DFT results

Q: What does HSE06 on r2SCAN geometries give for the nearest metal to an H on metal at interstitial H (charge -1) in amorphous InGaZnO_x (In/Ga/Zn molar ratio 1/2/1) (remark: such values missed their lab check; a learned potential made the glass; most sites include a lasting rearrangement of the glass; most sites probably have a lower form)?
A: The mean absolute ⁷¹Ga quadrupolar coupling constant C_Q over 15 sites where that atom is Ga is 22.5 MHz, the absolute ⁷¹Ga C_Q (lowest of 15 sites where that metal is Ga) is 4.1 MHz, the upper end of the range of unsigned ⁷¹Ga quadrupole couplings C_Q at 15 such gallium sites is 35.0 MHz, the 1σ variability of the ⁷¹Ga QCC magnitude (C_Q) among 15 Ga sites is 9.0 MHz, the mean ⁷¹Ga NQCC magnitude C_Q, averaged over the 7 sites bonded to 3 O and 1 H is 21.8 MHz and the mean ⁷¹Ga NQCC magnitude C_Q, averaged over the 8 sites bonded to 4 O and 1 H is 23.0 MHz.